Simulation summary

Crystal	Space group	Case	Theory	Remark	Result
Zr4Co	Ibam	-	HSE12s	-	calculated band gap E_g 0.00 eV
EuGe3Pd	I4mm	-	hybrid DFT (HSE06)	-	largest single-site spin moment (m_max) 6.944 μ_B
Ge3Si5	P-4m2	neutral vacancy on the germanium sublattice (site 2 of 2), supercell size: 32 atoms	DFT (LDA)	-	calculated occupied-unoccupied gap 0.000 eV
AuInLaPd(11-20) surface	R3m	9.4 Å slab	MS1	doubtful: it includes the strain energy of another functional's geometry	surface energy per unit area 0.98 J m⁻²
Ge2N8Si3Sn	Imm2	carbon atom occupying a nitrogen lattice site (next to 2 Ge and 2 Si), sublattice concentration 1/16	hybrid DFT (HSE06)	doubtful: the run may have ended in a false, metastable or unconverged electronic or spin state	calculated maximum gap around the Fermi energy 2.314 eV; net spin magnetisation per cell 0.000 μ_B; largest single-site spin moment (m_max) 0.000 μ_B
Br6GeRbSc(11-20) surface	P312	3.5 Å slab	DFT (r2SCAN)	doubtful: it includes the strain energy of another functional's geometry	surface energy per unit area 0.15 J m⁻²
Ni2B	Fm-3m	(111) surface, 8.3 Å film	PET-OMat-S (machine-learned potential)	-	surface energy per unit area 1.93 J m⁻²
N5Ta4(100) surface	I4/m	6.8 Å slab	hybrid DFT (HSE06)	-	electron work function 2.80 eV
InS3SbSe	P1	-	vdW-DF-cx	-	calculated band gap E_g 1.69 eV
B2V3	P4/mbm	nickel atom occupying a vanadium lattice site (12-fold site), Ni doping level: 8.33%	DFT (LDA)	-	density of states N(E) averaged over approximately E_F ± 0.4 eV 0.520 states/eV per atom
Sb2Se4V	C2/m	neutral vacancy on the vanadium sublattice (site 2 of 2), 28 atoms per supercell, pure elements as reference	r2SCAN+rVV10	-	defect formation energy 1.91 eV
Ag4AlAu2Cu2	Cm	-	DFT (r2SCAN)	-	D_calc 11.44 g/cc; nearest-neighbor distance averaged over all atoms 2.714 Å; a-axis length 11.75 Å; b-axis lattice constant 3.946 Å; lattice parameter c 8.473 Å; conventional-cell β 133.6 degrees
Tl2MnGeCl6	R-3	(10-10) surface, 8.3 Å film	HISS	not the ground state; doubtful: the cells may differ in a second way, such as a distortion that only some of them made, so their differences needn't come from the stated change	calculated band gap E_g 4.79 eV
MnNi3Se4	P-43m	-	DFT (r2SCAN)	doubtful: the average over energy may be far from the value at the Fermi level itself, and can even change the other way	density of states N(E) averaged over approximately E_F ± 0.4 eV 0.621 states/eV per atom
Ge3Sc	P63/mmc	-	LAK	-	calculated band gap E_g 0.00 eV
CoRuY2(110) surface	Fm-3m	14.1 Å slab	hybrid DFT (HSE06)	doubtful: it includes the strain energy of another functional's geometry	surface energy per unit area 1.74 J m⁻²
Co7Nb3Ti3	R3m	neutral vacancy on the cobalt sublattice (site 3 of 3), supercell size: 52 atoms	DFT (r2SCAN)	doubtful: two programs disagree under PBEsol	net spin magnetisation per cell 27.23 μ_B
CuNi3(110) surface	P4/mmm	7.0 Å slab	r2SCAN+rVV10	-	net spin moment 0.52 μ_B/atom
Ni2SnTi(110) surface	Fm-3m	6.4 Å slab	DFT-PBEsol	-	surface energy per unit area 1.70 J m⁻²
BaAgGa6	P4/mmm	neutral N interstitial, 32-atom cell	DFT (r2SCAN)	doubtful: the average over energy may be far from the value at the Fermi level itself, and can even change the other way	density of states N(E) averaged over approximately E_F ± 0.4 eV 0.257 states/eV per atom
InPd2SnSr	-	(100)-cut slab, roughly 9 angstroms thick, using the ordered phase's crystallographic axes, outermost tin atoms replaced by silicon	DFT (r2SCAN)	-	density of states N(E) averaged over approximately E_F ± 0.2 eV 0.545 states/eV per atom
AlCuIrNb(110) surface	F-43m	4.3 Å slab	HLE17	-	electron work function 4.69 eV
B4Fe3Ni	Imm2	-	DFT (LDA)	-	calculated band gap E_g 0.00 eV
Pt4Zn3Ga	Fmmm	-	DFT (r2SCAN)	-	V/N 14.3 Å³/atom
Li2MgIrO4	P2/m	neutral Li vacancy (site 2 of 2), 32-atom cell	DFT (r2SCAN)	doubtful: two programs disagree under PBEsol	net spin magnetisation per cell 4.994 μ_B
NbS4Te4W3	Pm	selenium atom occupying a sulfur lattice site (site 2 of 4), sublattice concentration 1/8	HSE12s	-	density of states N(E) averaged over approximately E_F ± 0.4 eV 0.273 states/eV per atom
C6GeSi8Sn	Pm	-	DFT-PBEsol	-	V/N 12.7 Å³/atom
In2SSe	Pmn21	2D sheet, number of layers: 1	MACE-MPA-0+D3(BJ) (machine-learned potential)	-	cleavage energy E_cl 0.31 J m⁻²
FeV2W	Fm-3m	-	MACE-MPA-0 (machine-learned potential)	-	incompressibility 268 GPa
MoPd2Si3(010) surface	Pmc21	18.3 Å slab	DFT-PBEsol	-	density of states N(E) averaged over approximately E_F ± 0.2 eV 0.375 states/eV per atom
CuPdV3	I4mm	-	DFT-PBEsol	-	density of states N(E) averaged over approximately E_F ± 0.4 eV 0.909 states/eV per atom
BaInO6Te	P312	-	DFT (r2SCAN)	-	a-axis length 5.474 Å; lattice parameter c 5.655 Å; D_calc 5.383 g/cc; nearest-neighbor distance averaged over all atoms 2.040 Å; separation of the closest pair of atoms 1.929 Å